First-principles data

When LaOsGe₃ (space group I4mm) is calculated with PET-OMat-S (machine-learned potential), the enthalpy of formation is -0.5 eV per atom.
When V₂Cr₂Mo (space group Amm2) is calculated with r2SCAN+rVV10, the enthalpy of formation is 0.0 eV per atom.
When SnPbAuI₇ (space group P1) is calculated with PET-OMAD-S (machine-learned potential), the enthalpy of formation is -0.5 eV per atom.
We ran DFT (r2SCAN) on ScFeO₃ (space group R-3c) and found that its enthalpy of formation is -2.5 eV per atom.